We ran r²SCAN on monoclinic CuSc3Sn3 (C2/m) and found that its density of states at the Fermi level with spin-orbit coupling is 0.58 per eV per atom.
When Ac2AuO2 (I4/mmm) is calculated with r²SCAN, the density of states at the Fermi level with spin-orbit coupling is 0.35 per eV per atom.
When orthorhombic Fe2Ir5V (Fmm2) is calculated with r²SCAN, the density of states at the Fermi level with spin-orbit coupling is 0.70 per eV per atom and the cohesive energy including spin-orbit coupling is 6.00 eV per atom.
We ran r²SCAN on monoclinic Au3Cu6Ge (P21/m) and found that its density of states at the Fermi level with spin-orbit coupling is 0.29 per eV per atom.
When Rb3Pb2NpTe6 (C2/m) is calculated with r²SCAN+rVV10, the density of states at the Fermi level with spin-orbit coupling is 0.45 per eV per atom.
When rhombohedral Ba2Mn2N6Pu (R-3m) is calculated with r²SCAN, the density of states at the Fermi level with spin-orbit coupling is 0.17 per eV per atom.
We ran r²SCAN on orthorhombic CoMg4Sn (Immm) and found that its density of states at the Fermi level with spin-orbit coupling is 0.20 per eV per atom.
We ran r²SCAN+rVV10 on monoclinic CsPa3Rb2S8 (Cm) and found that its density of states at the Fermi level with spin-orbit coupling is 0.37 per eV per atom.